HSE06 predicts that the (110) surface of MgAgAs-type ScAuSn (ScAuSn termination above ScAuSn, from the bulk band edges) has an ionization energy of 4.31 eV. r²SCAN+U gives the (010) surface of strontium nickel scandium oxide (Sr3NiScO6) in C2/c (2 Sr termination above 2 O, from the bulk band edges) an ionization energy of 3.02 eV. HSE06 predicts that the (001) surface of strontium platinum zirconium oxide (Sr4PtZr3O12) in P-1 (Sr2O2 termination above 2 O, from the bulk band edges) has an ionization energy of 4.31 eV. HSE06 predicts that the (101) surface of rubidium tungsten sulfide (Rb2WS4) in Pnma (2 S termination above Rb, from the bulk band edges) has an ionization energy of 5.98 eV. HSE06 predicts that the (100) surface of ordered InAs0.875P0.125 in F-43m (a half-occupied layer of In termination above 4 As, from the bulk band edges) has an ionization energy of 4.87 eV. HSE06 predicts that the (10-14) surface of ordered Mg0.5Cd0.5Te0.5Se0.5 in R3m (Cd termination above Te, from the bulk band edges) has an ionization energy of 5.26 eV. r²SCAN+rVV10 gives the (013) surface of Ba4TeSe2S in Imma (ending in half a plane of Ba over Te2SeS, from the bulk band edges) an ionization energy of 4.01 eV. HSE06 predicts that the (001) surface of Cu2MgSiSeS3 in Cm (a half-occupied layer of Cu termination above SeS, from the bulk band edges) has an ionization energy of 5.57 eV. r²SCAN gives the (001) surface of K2PO3F in Pnma (K termination above 2 O, from the bulk band edges) an ionization energy of 5.24 eV. r²SCAN+rVV10 gives the (101) surface of AgInSeS in I212121 (Ag termination above S, from the bulk band edges) an ionization energy of 5.72 eV. HSE06 gives the (110) surface of gallium vanadium molybdenum oxide (Ga2VMoO6) in C2/c (O termination above V, from the bulk band edges) an ionization energy of 5.72 eV. r²SCAN predicts that the (110) surface of calcium gallium phosphide (Ca3Ga2P4) in C2/c (Ca termination above P, from the bulk band edges) has an ionization energy of 3.32 eV. HSE06 gives the (011) surface of lead mercury chromium oxide (Pb2HgCrO6) in P-1 (Pb (out of PbO) termination above O (out of PbO) and Hg, from the bulk band edges) an ionization energy of 5.69 eV. r²SCAN+U gives the (10-11) surface of Cu2GaCrO4 in P-3m1 (ending in half a plane of O over half a plane of CuO, half a plane of Cr, half a plane of CuO, half a plane of O and Ga, from the bulk band edges) an ionization energy of 5.67 eV. r²SCAN+rVV10 predicts that the (30-1) surface of HgCdSe2 in Cm (ending in half a plane of HgCdSe2 over HgCdSe2, from the bulk band edges) has an ionization energy of 5.85 eV. r²SCAN predicts that the (11-20) surface of neodymium manganese aluminum sulfide (Nd3MnAlS7) in P63 (Nd termination above NdS2, from the bulk band edges) (remark: 4f levels left out) has an ionization energy of 3.99 eV. HSE06 gives the (001) surface of SnVO(PO4) in P-1 (SnO termination above O, from the bulk band edges) an ionization energy of 5.30 eV. r²SCAN+rVV10 predicts that the (210) surface of strontium gallium aluminum telluride (SrGaAlTe4) in P4/nbm (Te termination above Sr (out of SrGaAl), Te, Te, GaAl (out of SrGaAl) and Te, from the bulk band edges) has an ionization energy of 4.61 eV. r²SCAN+rVV10 predicts that the (110) surface of Ca2Bi intermetallic in I4/mmm (a half-occupied layer of Ca termination above CaBi, from the bulk band edges) has an ionization energy of 2.37 eV. HSE06 gives the (11-1) surface of bismuth ruthenium oxide (BiRuO4) in C2/c (O termination above a half-occupied layer of Bi and O, from the bulk band edges) an ionization energy of 5.68 eV. HSE06 gives the (001) surface of ordered GeSe0.75S0.25 in P-1 (2 Ge termination above SeS, from the bulk band edges) an ionization energy of 5.00 eV. HSE06 predicts that the (001) surface of silver cadmium indium sulfide (AgCd2InS4) in Cm (Ag termination above S, from the bulk band edges) has an ionization energy of 4.73 eV. r²SCAN predicts that the (001) surface of Hf2Pd2InBi intermetallic in I-42d (Hf2InBi termination above 2 Pd, from the bulk band edges) has an ionization energy of 4.17 eV. HSE06 predicts that the (110) surface of lanarkite (Pb2O(SO4)) (Pb termination above O, from the bulk band edges) has an ionization energy of 6.11 eV.